1. InGaAlAs3 [P3m1], +0.75% uniaxial strain along [11-20]: SevenNet-0 (machine-learned potential) E_strained − E_unstrained 0.284 meV/atom, longitudinal stress in uniaxial tension (+) or compression (−) 0.472 GPa